Compound, Case, Functional, Remark, Fermi-referenced S 2p3/2 XPS binding energy calibrated to a single measured peak [eV]
adsorbate-free (111) surface of CoSi2 with Si/Co/Si as its top three atomic layers, "S atom (bonded to 2 C, and to Co of the surface) of intact adsorbed thiophene, areal coverage of 0.91 per square nanometer", RPBE ΔSCF on r²SCAN+rVV10 geometries, "its lab check passed, but had no case like this", 163.51